Simulation summary

a 6-layer stack of WSe2 in AbA BcB CaC AbA CaC AbA stacking, sites lettered from the bottom, anions in capitals
functional: HSE06 on r2SCAN+rVV10 geometries
remark: not checked against measurements
layer-projected weight of the conduction band minimum (CBM) on layer 5 from the bottom: 8 %
layer-projected weight of the conduction band minimum (CBM) on layer 6 from the bottom: 2 %